Q: What does r2SCAN+rVV10 give for one CO molecule in amorphous hydrogenated silicon carbonitride (a-SiCN:H) containing 21 at.% hydrogen (Si₄₆N₃₂C₂₆H₂₈ model) (remark: not checked against measurements; the glass is a bond-switching model; for the intact gas, which may also react with the glass; may be too low, as a cell with no path isn't counted; in some cells the gas reacts beyond the saddle, or counted from a lower form of the glass)?
A: The median diffusion barrier over 3 cells (highest point on the lowest-barrier path through the glass, relative to the lowest-energy site) is 1.70 eV and the zero-point-corrected migration barrier (maximum along the most favorable pathway through the glass, referenced to the deepest site, median of 3 simulation cells) is 1.75 eV.

Task: estimate the rev-vdW-DF2 on r2SCAN+rVV10 geometries result for one CO molecule in H-containing amorphous SiBCN (8 at.% H, simulated as Si₂₈B₂₄N₅₄C₈H₁₀) (one cell's bottleneck, ring composition 8 Si, 3 B, 11 N, center 2 Å from the nearest unperturbed host atom, shortest guest–host distance 2.20 Å (O–H)) (remark: not checked against measurements; the glass is a bond-switching model; for the intact gas, which may also react with the glass; counted from a lower form of the glass).
Answer: percolation barrier for diffusion through the glass, measured from the deepest site 1.76 eV

Task: estimate the PBE0-D3(BJ) on r2SCAN+rVV10 geometries result for one Ar atom in amorphous Al2SiO5 (at one cell's bottleneck, in a ring of 5 Al, 2 Si and 7 O atoms, centred 1.48 Å from the nearest atom of the undisturbed glass, closest contact Ar to O 2.46 Å) (remark: not checked against measurements; a learned potential made the glass; bonds of the glass change; counted from a lower form of the glass).
Answer: percolation barrier for diffusion through the glass, measured from the deepest site 1.83 eV

Task: estimate the PBE0-D3(BJ) on r2SCAN+rVV10 geometries result for one NO molecule in carbon-bridged OSG (SiCOH) with bridging CH₂:O = 1:3 (model Si₃₂C₁₆O₄₈H₃₂) (remark: not checked against measurements; the glass is a bond-switching model; the search can miss sites where the gas takes an electron or reacts; in some cells a lower site may be missing).
Answer: median diffusion barrier over 5 cells (highest point on the lowest-barrier path through the glass, relative to the lowest-energy site) 0.74 eV